Computed values

According to r²SCAN, an O atom (bonded to 3 In; 3.46 Å from the defect) at an O vacancy (charge +2; the missing O was bonded to 3 In; nearest metals In at 2.3 Å, In at 2.5 Å, In at 3.0 Å, In at 3.6 Å and In at 3.7 Å) in In-Zn-O in the amorphous phase (In:Zn at. ratio 5:1) (remark: not checked against measurements; a learned potential made the glass; includes a lasting rearrangement of the glass; without the cell's charged background, about 0.2 eV higher per unit of positive charge; with the core hole its sign may differ) has an initial-state O 1s core-level binding energy shift relative to the O average in the defect-free film of -0.32 eV and an initial-state oxygen 1s core-electron binding energy minus that of the same atom without the defect of -0.20 eV.

At the r²SCAN level, an O atom (bonded to 3 Ga; 2.94 Å from the defect) at an O vacancy holding two H (charge 0; as two H on metals; the missing O was bonded to 3 Ga; nearest metals Ga at 1.7 Å, Ga at 1.9 Å, Ga at 2.3 Å, Ga at 3.3 Å and Ga at 3.4 Å) in Ga-Zn-O in the amorphous phase (Ga:Zn at. ratio 5:1) (remark: not checked against measurements; a learned potential made the glass; with the core hole its sign may differ) shows an initial-state O 1s core-level binding energy shift relative to the O average in the defect-free film of -0.13 eV and an initial-state oxygen 1s core-electron binding energy minus that of the same atom without the defect of -0.03 eV.

At the r²SCAN level, an O atom (bonded to 2 In and 2 Zn; 3.68 Å from the defect) at an O vacancy (charge +2; the missing O was bonded to 1 In and 3 Zn; nearest metals In at 1.9 Å, Zn at 2.2 Å, Zn at 2.6 Å, Zn at 3.0 Å and Zn at 3.3 Å) in In-Zn-O in the amorphous phase (In:Zn at. ratio 1:1) (remark: not checked against measurements; a learned potential made the glass; includes a lasting rearrangement of the glass; without the cell's charged background, about 0.2 eV higher per unit of positive charge; with the core hole its sign may differ) shows an initial-state O 1s core-level binding energy shift relative to the O average in the defect-free film of -0.01 eV and an initial-state oxygen 1s core-electron binding energy minus that of the same atom without the defect of 0.21 eV.

According to r²SCAN, an O atom (bonded to 1 In and 2 Ga; 2.91 Å from the defect) at an O vacancy (charge +2; the missing O was bonded to 1 In and 2 Ga; nearest metals Ga at 2.1 Å, In at 2.3 Å, Ga at 3.1 Å, Ga at 3.5 Å and In at 3.6 Å) in In-Ga-O in the amorphous phase (In:Ga at. ratio 1:5) (remark: not checked against measurements; a learned potential made the glass; without the cell's charged background, about 0.2 eV higher per unit of positive charge; with the core hole its sign may differ) has an initial-state O 1s core-level binding energy shift relative to the O average in the defect-free film of 0.35 eV and an initial-state oxygen 1s core-electron binding energy minus that of the same atom without the defect of 0.24 eV.

According to r²SCAN, an O atom (neighbours Ga at 1.87 Å (which has 3 O), Zn at 2.08 Å (4 O), In at 2.17 Å (5 O), Ga at 2.29 Å (5 O); 2.87 Å from the defect) at an O vacancy holding two H (charge 0; as two H on metals; the missing O was bonded to 3 Ga; nearest metals Ga at 2.1 Å, Ga at 2.3 Å, Ga at 2.9 Å, Zn at 3.0 Å and Ga at 3.2 Å) in amorphous phase of In-Ga-Zn-O with 1:4:1 cation stoichiometry (remark: not checked against measurements; a learned potential made the glass; includes a lasting rearrangement of the glass; with the core hole its sign may differ) has an initial-state O 1s core-level binding energy shift relative to the O average in the defect-free film of 0.21 eV and an initial-state oxygen 1s core-electron binding energy minus that of the same atom without the defect of 0.41 eV.

At the r²SCAN level, an O atom (bonded to 3 Ga; 3.57 Å from the defect) at interstitial H (charge -1; as a hydroxyl; nearest metals Ga at 2.3 Å, Zn at 2.4 Å, Ga at 2.5 Å, Ga at 2.5 Å and Zn at 2.7 Å) in Ga-Zn-O in the amorphous phase (Ga:Zn at. ratio 2:1) (remark: not checked against measurements; a learned potential made the glass; metals trap two of the electrons; includes a lasting rearrangement of the glass; without the cell's charged background, about 0.2 eV higher per unit of positive charge; with the core hole its sign may differ) shows an initial-state O 1s core-level binding energy shift relative to the O average in the defect-free film of 0.86 eV and an initial-state oxygen 1s core-electron binding energy minus that of the same atom without the defect of 0.17 eV.

According to r²SCAN, an O atom (bonded to 1 Ga and 3 Zn; 3.26 Å from the defect) at an O vacancy with one H 3.6 Å away (charge -1; as H on metal; the missing O was bonded to 2 In and 1 Zn; the metals nearest to the vacant site are Zn at 1.4 Å, Ga at 1.5 Å, In at 2.4 Å, Zn at 2.9 Å and Zn at 3.5 Å) in amorphous InGaZnO4 quenched at 3 K/ps (remark: not checked against measurements; a learned potential made the glass; metals trap two of the electrons, and in HSE06 such forms are almost never as stable as charge +1; without the cell's charged background, about 0.2 eV higher per unit of positive charge; with the core hole its sign may differ) has an initial-state O 1s core-level binding energy shift relative to the O average in the defect-free film of 0.03 eV and an initial-state oxygen 1s core-electron binding energy minus that of the same atom without the defect of -0.17 eV.

According to r²SCAN, an O atom (bonded to 2 In, 1 Ga and 1 Zn; 2.64 Å from the defect) at an O vacancy with one H 3.6 Å away (charge -1; as H on metal; the missing O was bonded to 2 In and 1 Zn; the metals nearest to the vacant site are In at 1.6 Å, In at 2.1 Å, In at 2.2 Å, Zn at 2.6 Å and Zn at 3.1 Å) in amorphous phase of In-Ga-Zn-O with 3:1:1 cation stoichiometry (remark: not checked against measurements; a learned potential made the glass; it may ionize in a larger cell; metals trap two of the electrons, and in HSE06 such forms are almost never as stable as charge +1; without the cell's charged background, about 0.2 eV higher per unit of positive charge; with the core hole its sign may differ) has an initial-state O 1s core-level binding energy shift relative to the O average in the defect-free film of -0.28 eV and an initial-state oxygen 1s core-electron binding energy minus that of the same atom without the defect of 0.13 eV.

At the r²SCAN level, an O atom (bonded to 3 In and 1 Zn; 2.75 Å from the defect) at an O vacancy holding one H (charge +1; as H on metal; the missing O was bonded to 3 In and 1 Zn; nearest metals In at 2.1 Å, Zn at 2.4 Å, In at 2.6 Å, In at 2.7 Å and In at 3.0 Å) in amorphous In-Zn oxide (In:Zn = 2:1) (remark: not checked against measurements; a learned potential made the glass; includes a lasting rearrangement of the glass; without the cell's charged background, about 0.2 eV higher per unit of positive charge; with the core hole its sign may differ) shows an initial-state O 1s core-level binding energy shift relative to the O average in the defect-free film of 0.74 eV and an initial-state oxygen 1s core-electron binding energy minus that of the same atom without the defect of 0.35 eV.